DFT results

## surface-bound AlClI₂ on aluminum-terminated NiAl(100)
r²SCAN+rVV10//rev-vdW-DF2 results
remark: the same calculation in rev-vdW-DF2 missed its lab check on binding energies; some starts fell apart, so it may be short-lived
Gibbs adsorption energy within the harmonic approximation at 200 °C and 10 Pa: -1.86 eV
Gibbs adsorption energy within the harmonic approximation at 300 °C and 10 Pa: -1.59 eV
Gibbs adsorption energy within the harmonic approximation at 400 °C and 10 Pa: -1.33 eV

## reaction Ru(C2H5)Cp(CO)2* → Ru(cyclo[CCHCHCHCH])(C2H5)(CO)2* + H* on Ru(0001) precovered with 3.1 C2H5 per nm², surface cell area 1.59 nm²
harmonic transition-state theory on rev-vdW-DF2 results
remark: this method missed its lab check on clean surfaces' barriers; any barrier to entering the layer is left out; may be too fast, as any rise to the separated fragments isn't counted
log₁₀ of the reaction probability per gas-surface collision at 300 °C, without blocking by the layer: 0.0

## amorphous SiO2 with 1.4 free OH per nm², reaction Si* + WF6(g) → [1 W in Si's place, with 2 F adsorbed]* + SiF4(g) at a top Si atom (originally bonded to 4 O), 1.45 nm² cell
ωB97M-V//r²SCAN+rVV10 results
remark: not checked against measurements; a state may be metastable; another Si also takes a fifth neighbour, which the equation doesn't show; one patch of a glass that a learned potential made; the site is in a strained three-membered ring; the surface is metastable, as it has a lower form
energy of reaction for the conversion: -2.16 eV

## amorphous InGaZnO_x (In/Ga/Zn molar ratio 1/2/1), In atom (bonded to 5 O and 1 H; to 5 O without the defect; 1.87 Å from the defect) at an O vacancy holding one H (charge +1; as H on metal; the missing O was bonded to 1 In and 2 Zn; nearest metals Zn at 1.9 Å, In at 1.9 Å, Zn at 1.9 Å, Ga at 3.5 Å and Ga at 3.7 Å)
HSE06 on r²SCAN geometries results
remark: such values missed their lab check, which had only other elements; a learned potential made the glass; includes a lasting rearrangement of the glass; the sign means little, as η is near 1
C_Q (e²qQ/h) of ¹¹⁵In: 145 MHz

## hydroxylated α-Al₂O₃ (0001) with a bridging OH density of 15.3 nm⁻², reaction O-H* + Al2Cl6 → O-Al2Cl5* + HCl (first ligand exchange), 1.37 nm² supercell
r²SCAN+rVV10 results
remark: so low a frequency is only rough
lower limit of the transition-state imaginary vibrational frequency: 105 cm^-1

## scandium- and phosphorus-codoped HfO₂, space group Pbcn (No. 60), cation-site fractions 6.25% Sc and 6.25% P, fully relaxed Hf₂₈Sc₂P₂O₆₄ supercell, one special quasi-random structure
GGA-PBEsol results
remark: not checked against measurements
shortest axis of the pseudocubic unit cell: 4.876 Å
median of the three pseudocubic lattice parameters: 5.124 Å
longest pseudocubic lattice constant: 5.609 Å

## CH₃C(CH₂)N adsorbate on Al/Cu-terminated θ-phase CuAl₂(101)
rev-vdW-DF2 results
q_Bader(ads): -1.65 e
adsorption-induced work function change at a coverage of one adsorbate per 1.41 nm²: -0.48 eV
harmonic ν_max of the adsorbate: 3029 cm^-1

## fluorinated (110) face of rutile-phase SnO₂ carrying 9.3 fluorine atoms per square nanometer, reaction Sn(Me2amd)3* + F* → Sn vacancy + SnF(Me2amd)3(g) (Me2amd = N,N'-dimethylacetamidinate) at a top Sn atom (originally bonded to 5 O and 1 F), 1.29 nm² surface cell
rev-vdW-DF2//r²SCAN+rVV10 results
remark: not checked against measurements; a state may be metastable; crowded by its periodic images; sensitive to the slab's thickness
energy cost of releasing the etch product from the surface into the gas phase: 2.86 eV